Computed values

Formula & System & Functional & Remark & Result \\
\hline
hydroxylated m-ZrO$_{2}$($\bar{1}$11) surface (4.5 bridging OH/nm²) & reaction OH* + aniline → NHPh* + H2O, 1.33 nm² supercell, gas pressure 10 Pa & transition-state theory on optB88-vdW//r2SCAN+rVV10 & not checked against measurements & Arrhenius activation energy for product desorption into the gas phase at 250 °C 1.08 eV; log10 of the desorption rate constant of the gaseous product in s⁻¹ at 250 °C 6.5 \\
methyl-terminated amorphous SiO$_{2}$ with residual OH (2.8 Si-CH$_{3}$ and 1.4 OH per nm²), a model of SiOCH & reaction Ru(chd)(CO)3 → Ru(chd)(CO)2* + CO (Ru(chd)(CO)3 = tricarbonyl(1,3-cyclohexadiene)ruthenium), 1.45 nm² supercell, gas pressure 10 Pa & transition-state theory on optB88-vdW//r2SCAN+rVV10 & not checked against measurements; one patch of a glass that a learned potential made; the slab may have a lower form; with estimated vibrations & Arrhenius activation energy for product desorption into the gas phase at 250 °C 0.37 eV; log10 of the desorption rate constant of the gaseous product in s⁻¹ at 250 °C 11.1 \\
OH- and NH-terminated β-Si$_{3}$N$_{4}$(0001) (6.0 OH/nm², 6.0 NH/nm²) & reaction O-H* + Ru(EtCp)2 → O-Ru(EtCp)* + EtCpH (Ru(EtCp)2 = bis(ethylcyclopentadienyl)ruthenium), 1.50 nm² supercell, gas pressure 10 Pa & transition-state theory on ωB97M-V//r2SCAN+rVV10 & not checked against measurements; the slab has a lower form & Arrhenius activation energy for product desorption into the gas phase at 250 °C 1.15 eV; log10 of the desorption rate constant of the gaseous product in s⁻¹ at 250 °C 8.5 \\
clean W(110) & reaction [C2H5S]* + HfCl4 → Cl* + [C2H5S]HfCl3 at a full inhibitor layer of diethyl disulfide (bound by Et2S2 → 2 C2H5S*; 2.7 per nm²), 1.48 nm² supercell, gas pressure 10 Pa & transition-state theory on r2SCAN+rVV10 & not checked against measurements; with estimated vibrations & Arrhenius activation energy for product desorption into the gas phase at 250 °C 1.30 eV; log10 of the attempt frequency for desorption of the volatile product in s⁻¹ at 250 °C 19.6; log10 of the desorption rate constant of the gaseous product in s⁻¹ at 250 °C 7.1 \\
amorphous HfO$_{2}$ surface with an OH density of 6.7 nm⁻² & reaction O-H* + MoCl5 → O-MoCl4* + HCl, 1.19 nm² supercell, gas pressure 10 Pa & transition-state theory on r2SCAN+rVV10 & not checked against measurements; one patch of a glass that a learned potential made; other bonds change too; with estimated vibrations & Arrhenius activation energy for product desorption into the gas phase at 250 °C 0.53 eV; log10 of the attempt frequency for desorption of the volatile product in s⁻¹ at 250 °C 16.8; log10 of the desorption rate constant of the gaseous product in s⁻¹ at 250 °C 11.7 \\
OH-terminated a-WO$_{3}$ (4.1 OH/nm²) as a model for tungsten native oxide & reaction O-H* + SiMe2(NMe2)2 → O-SiMe2(NMe2)* + HNMe2 (with further changes of bonds; SiMe2(NMe2)2 = bis(dimethylamino)dimethylsilane), 1.46 nm² supercell, gas pressure 10 Pa & transition-state theory on HSE06-D3(BJ)//r2SCAN+rVV10 & not checked against measurements; one patch of a glass that a learned potential made; other bonds change too & Arrhenius activation energy for product desorption into the gas phase at 250 °C 0.42 eV; log10 of the desorption rate constant of the gaseous product in s⁻¹ at 250 °C 12.1 \\
amorphous TiO$_{2}$ surface with an OH density of 4.1 nm⁻² & reaction [C2H5O]* + MoO2Cl2 → Cl* + [C2H5O]MoO2Cl at a full inhibitor layer of ethanol (bound by EtOH + OH* → C2H5O* + H2O; 4.1 per nm²), less one molecule per cell,, 1.46 nm² supercell, gas pressure 10 Pa & transition-state theory on optB88-vdW//r2SCAN+rVV10 & not checked against measurements; in the adsorbed product the ligand only bridges to the surface; one patch of a glass that a learned potential made; with estimated vibrations & Arrhenius activation energy for product desorption into the gas phase at 400 °C 1.47 eV; log10 of the desorption rate constant of the gaseous product in s⁻¹ at 400 °C 8.1 \\
clean Cu(111) & reaction CH3S* + H2 → MeSH + H* at a full inhibitor layer of methanethiol (bound by MeSH → CH3S* + ½ H2; 6.1 per nm²), 1.48 nm² supercell, gas pressure 10 Pa & transition-state theory on rev-vdW-DF2//r2SCAN+rVV10 & r2SCAN+rVV10 missed its lab check on layers' densities and losses & Arrhenius activation energy for product desorption into the gas phase at 250 °C 0.45 eV; log10 of the desorption rate constant of the gaseous product in s⁻¹ at 250 °C 12.0 \\
amorphous Ta$_{2}$O$_{5}$ surface with an OH density of 4.7 nm⁻² & reaction O-H* + HfCp(OMe)3 → O-Hf(C5H5)(OMe)2* + MeOH (HfCp(OMe)3 = (cyclopentadienyl)trimethoxohafnium), 1.27 nm² supercell, gas pressure 10 Pa & transition-state theory on optB88-vdW//r2SCAN+rVV10 & not checked against measurements; one patch of a glass that a learned potential made; the slab has a lower form; with estimated vibrations & Arrhenius activation energy for product desorption into the gas phase at 250 °C 0.95 eV; log10 of the desorption rate constant of the gaseous product in s⁻¹ at 250 °C 10.5 \\
amorphous InGaZnO$_{4}$ surface with an OH density of 6.9 nm⁻² & reaction [C4H9S]* + MoO2Cl2 → Cl* + [C4H9S]MoO2Cl at a full inhibitor layer of butanethiol (bound by BuSH + OH* → C4H9S* + H2O; 5.2 per nm²), less one molecule per cell,, 1.16 nm² supercell, gas pressure 10 Pa & transition-state theory on r2SCAN+rVV10 & not checked against measurements; one patch of a glass that a learned potential made; the separated products may be too high; the slab has a lower form; with estimated vibrations & Arrhenius activation energy for product desorption into the gas phase at 400 °C 0.77 eV; log10 of the attempt frequency for desorption of the volatile product in s⁻¹ at 400 °C 18.6; log10 of the desorption rate constant of the gaseous product in s⁻¹ at 400 °C 12.9 \\
amorphous Al$_{2}$O$_{3}$ surface with an OH density of 7.2 nm⁻² & reaction C2H5S* + H* → EtSH at a full inhibitor layer of ethanethiol (bound by EtSH + OH* → C2H5S* + H2O; 4.5 per nm²), slab cell with a surface area of 1.11 nm² & transition-state theory on ωB97M-V//r2SCAN+rVV10 & r2SCAN+rVV10 missed its lab check on layers' densities and losses; one patch of a glass that a learned potential made; the slab has a lower form; with estimated vibrations & Arrhenius activation energy for product desorption into the gas phase at 250 °C 1.06 eV; log10 of the desorption rate constant of the gaseous product in s⁻¹ at 250 °C 7.1 \\
TiN(111) + 1 ML O (next-layer N sites) + 1/3 ML H (on O) & reaction O-H* + HfCl4 → O-HfCl3* + HCl, 0.93 nm² supercell, gas pressure 10 Pa & transition-state theory on r2SCAN+rVV10 & not checked against measurements; other bonds change too & Arrhenius activation energy for product desorption into the gas phase at 250 °C 0.18 eV; log10 of the attempt frequency for desorption of the volatile product in s⁻¹ at 250 °C 14.4; log10 of the desorption rate constant of the gaseous product in s⁻¹ at 250 °C 12.6 \\